| Crystal | Space group | Method | Remark | Magnetic moment [μB per atom] |
|---|---|---|---|---|
| Cu2AgSbS4 | I-42m | r2SCANh | - | 0.00 |
| GaPt3Y4 | Pmm2 | r²SCAN | - | 0.00 |
| Pt34Mn3O40 | I4/mmm | r2SCAN+U | the magnetic order is undecided | 0.12 |
| Zn2Sn2As3P | C2 | r2SCAN+rVV10 | - | 0.00 |
| Mg3MnTe4 | P-3m1 | r2SCANh | - | 0.00 |
| Li2GeO3 | Cmc2_1 | HSEsol | - | 0.00 |
| Ga2SiO5 | Pnnm | HSE | - | 0.00 |
| Tl2S | P31m | vdW-DF-cx | - | 0.00 |
| RaScBO3F2 | P-62c | r²SCAN | - | 0.00 |
| PbAg3 | I4/mmm | r²SCAN | - | 0.00 |
| Tm6Ni2Ge | Immm | r²SCAN | 4f moments left out; the magnetic order is undecided | 0.01 |
| Fe7Ge3 | C2/m | r²SCAN | - | 1.84 |